formula; symmetry; functional; computed energy gap [eV]
Na2InSn2Cl7; Imm2; HSE06; 2.68